Calculated properties

* θ-aluminium oxide (space group C2/m), nitrogen dopant on an oxygen site next to a nitrogen dopant on an oxygen site, charge +1, spin 1/2, on the O site with 3 Al at a mean 1.79 Å and the O site with 3 Al at a mean 1.79 Å, about C2h symmetry, nucleus: O with 3 Al at 1.75 to 1.89 Å, 2.98 Å from the atom with the most spin, mean of 4 alike: HSE06 (remark: this charge is never the stable one) N_p↑ − N_p↓ in the atom's PAW sphere 0.009 electrons
* m-hafnium dioxide, indium dopant on a hafnium site next to a lanthanum dopant on a hafnium site, charge -1, spin 1/2, about C1 symmetry, nucleus: O with 1 Hf at 2.06 Å, 1 In at 2.08 Å, 1 O at 2.12 Å and 1 La at 2.35 Å, 2.12 Å from the atom with the most spin: HSE06 (remark: this charge is never the stable one) N_p↑ − N_p↓ in the atom's PAW sphere 0.405 electrons